First-principles data

compound & system & functional & hydrogen–boron bond distance in the defect center [Å] & ⟨d(O–B)⟩ over 3 B neighbors of the defect O [Å] & total spin moment m$_{spin}$ [μ_B] \\
\hline
cubic boron nitride & complex formed by a substitutional O impurity at the N site and H at an interstitial site (O$_\text{N}$–H$_\text{i}$), trigonal C_3v center, charge q = 0 & r²SCAN & 1.116 & 1.548 & 0 \\